Simulation summary

low quartz (silica), S-for-O substitution adjacent to a P-for-Si substitution, charge -1 by r2SCAN -> Bader charge of one Si atom 3.5 Å from the defect center 3.23 e, Bader charge of one O atom 3.6 Å from the defect center -1.63 e, q_Bader(O) averaged over 2 atoms 3.7 Å from the defect center -1.63 e, Bader charge of one O atom 3.9 Å from the defect center -1.63 e, Bader charge of one Si atom 3.9 Å from the defect center 3.22 e, Bader charge of one O atom 5.1 Å from the defect center -1.61 e
clean (100) surface of silicon with p(2×2) ordering of buckled dimers, surface Si atom (bonded to 3 Si, and to F of the adsorbate; 0.4 Å below the adsorbate-free surface's top heavy atom) beside intact adsorbed TaF5, coverage 0.85 per nm² by r2SCAN on r2SCAN+rVV10 geometries (remark: partly dissociated, with a bond stretched by over 18%) -> initial-state Bader charge of Si (no core hole) 0.45 e, Bader charge on core-ionised Si, counting the hole's positive charge -0.41 e
Si3N4(0001) (β phase, NH2: 6.0 nm⁻², NH: 6.0 nm⁻²), surface Si atom (bonded to 3 N, and to N of the adsorbate; 1.4 Å below the adsorbate-free surface's top heavy atom) beside reacted NH (turned into H3N2 (with NH2 from the slab, on Si)), coverage 0.67 per nm² by r2SCAN on r2SCAN+rVV10 geometries (remark: other products may be lower) -> initial-state Bader charge of Si (no core hole) 3.08 e, Bader charge on core-ionised Si, counting the hole's positive charge 3.07 e
4H-silicon carbide (space group P63mc, no. 186), interstitial H atom adjacent to a Cl-for-C substitution, 4H polytype, charge 0, on the C site with 4 Si at 1.88 to 1.90 Å by r2SCAN -> Bader charge of one Si atom 3.8 Å from the defect center 1.96 e, Bader charge of one C atom 4.8 Å from the defect center -2.75 e